DFT results

Within hybrid DFT (HSE06), CsRbKP (F-43m, No. 216) is found to have a computed lowest direct band-gap energy E_dir of 1.812 eV.

Within hybrid DFT (HSE06), SnPtS2Se2 (Imm2, No. 44) is found to have a computed lowest direct band-gap energy E_dir of 1.397 eV and a reciprocal of the direction-averaged inverse hole effective mass of 0.586 mₑ.

Within revPBE0, RbLi2As (Fm-3m, No. 225) is found to have a computed lowest direct band-gap energy E_dir of 2.674 eV.

Within DFT (LDA), Li3NbO4 (I4/mmm) (at 6 GPa) is found to have a computed lowest direct band-gap energy E_dir of 1.155 eV.

Within DFT (r2SCAN), RbMgCuSe2 (P2/c, No. 13) (with the lattice vectors of KMgCuSe2) is found to have a computed lowest direct band-gap energy E_dir of 2.643 eV.

Within DFT-PBEsol, BaLaCuSe3 (Cmcm, No. 63) is found to have a computed lowest direct band-gap energy E_dir of 1.341 eV.

Within HISS+SOC, MgCd2ZnTe4 (I-4, No. 82) is found to have a computed lowest direct band-gap energy E_dir of 2.105 eV.

InGa3As3P (Pm, No. 6) was studied in hybrid DFT (HSE06), where its computed lowest direct band-gap energy E_dir equals 1.245 eV.